[r2SCAN] ordered NiGe0.25Si0.75 (P21/m, no. 11), Ge 3d XPS peak, reference: germanium, in space group 227: binding energy from the Fermi level = 29.06 eV, binding energy shift = -0.30 eV, initial state part of the shift = 0.05 eV, screening part of the shift = -0.34 eV
[r2SCAN] Al3 Mn2 (P4132, no. 213), Mn 2p XPS peak, reference: ferromagnetic MnP, in space group 62: binding energy from the Fermi level = 638.53 eV, binding energy shift = -0.17 eV, initial state part of the shift = -0.38 eV, screening part of the shift = 0.21 eV